## tetragonal FeMnNiPt (P4mm)
PET-OMat-S (machine-learned potential) results
lowest optical phonon at the zone centre (negative if imaginary): 100.5 cm⁻¹

## trigonal AlGa₅N₆ (P3m1), (10-10) biaxial strain, ε = -1.2%
GGA-PBE results
lowest optical phonon at the zone centre (negative if imaginary): 77.06 cm⁻¹
mean electronic relative permittivity: 5.636
long-wavelength refractive index (mean over directions): 2.374

## trigonal Al₅GaN₃P₃ (P3m1)
MACE-MPA-0 (machine-learned potential) results
lowest optical phonon at the zone centre (negative if imaginary): 65.62 cm⁻¹

## cubic Au₂Pb (Fd-3m), (110) biaxial strain, ε = +3.6%
LDA results
lowest optical phonon at the zone centre (negative if imaginary): -29.11 cm⁻¹

## ZrSi2N4 (R3m), +3.6% biaxial strain in the (0001) plane
GGA-PBEsol results
lowest optical phonon at the zone centre (negative if imaginary): -69.58 cm⁻¹
mean electronic relative permittivity: 7.626
long-wavelength refractive index (mean over directions): 2.761
birefringence (extraordinary less ordinary index): 0.058

## monoclinic Cd₃Pd₃Sb₂ (Pm)
PET-OMat-S (machine-learned potential) results
lowest optical phonon at the zone centre (negative if imaginary): 45.28 cm⁻¹

## wurtzite magnesium telluride, at p = 6 GPa
r²SCAN results
lowest optical phonon at the zone centre (negative if imaginary): 26.31 cm⁻¹
mean electronic relative permittivity: 5.067

## phosphorus, atomically thin sheet
GGA-PBE results
lowest optical phonon at the zone centre (negative if imaginary): 138.8 cm⁻¹

## tetragonal GaIn₂Sb₃ (I-4m2)
GGA-PBE results
lowest optical phonon at the zone centre (negative if imaginary): 39.13 cm⁻¹

## cubic AsGeNi (F-43m)
LDA results
lowest optical phonon at the zone centre (negative if imaginary): 156.4 cm⁻¹

## zinc-blende GaN (F-43m), -1.5% uniaxial strain along [111]
GGA-PBE results
lowest optical phonon at the zone centre (negative if imaginary): 516.8 cm⁻¹
mean electronic relative permittivity: 6.087
measured: unstrained GaN (zinc blende, F-43m): electronic permittivity = 5.35 (single crystal, 300 K)

## purple plague (AuAl₂), -0.8% uniaxial deformation along [001]
GGA-PBEsol results
lowest optical phonon at the zone centre (negative if imaginary): 229.3 cm⁻¹